BaSrCdSb<sub>2</sub> in Cmc2<sub>1</sub> by DFT (PBEsol) => bulk modulus B<sub>0</sub> 34 GPa
FeRh2In in P4/mmm, at 3 GPa by vdW-DF2 => DOS within ~0.2 eV of E<sub>F</sub> 0.799 states/eV per atom, avg. Fermi velocity v<sub>F</sub> 2.457 10⁵ m/s, electron spin polarization in an energy window around E<sub>F</sub> -64.93 %, maximum local spin moment 3.204 μ_B
Ca<sub>4</sub>GeTe<sub>5</sub> in I4/mmm by r²SCAN+rVV10 => hole eff. mass (directional harmonic avg.) 0.165 m_0
InBNP in P3m1 by DFT (PBEsol) => lowest optical-branch frequency at the BZ center (negative for an imaginary mode) 128.0 cm⁻¹
LiRuF<sub>6</sub> in P312, -1.2% biaxial strain in the (0001) plane by r2SCAN meta-GGA => V/N 12 Å³ per atom
HfSn4S6Se4 in P3m1, +1.5% biaxial strain in the (0001) plane, other dimensions held by r²SCAN+D3(BJ) => nearest-neighbor distance averaged over all atoms 2.628 Å, shortest bond length from Se to its first coordination sphere 2.671 Å, first-shell Se bond distance (max.) 2.692 Å
NbReSSe<sub>3</sub> in P3m1 by rVV10 => lowest optical-branch frequency at the BZ center (negative for an imaginary mode) 23.92 cm⁻¹
K2Na2PbO4 in C2/m by DFT (PBEsol) => lowest optical-branch frequency at the BZ center (negative for an imaginary mode) 93.07 cm⁻¹